LAK on r2SCAN geometries predicts that heavily Ge-doped α-Ga2O3 (R-3c), [Ge] = 6.5×10²⁰ cm⁻³ (1.56% of Ga sites) (periodic array of neutral dopants, at the undoped r2SCAN lattice, no spin-orbit coupling) (remark: the same calculation in HSE06 missed its lab check) has an optical effective mass along the c axis (undoped host, rigid bands, same electron concentration) of 0.389 mₑ and a conductivity effective mass perpendicular to c (pristine host, rigid-band model, same electron density) of 0.371 mₑ.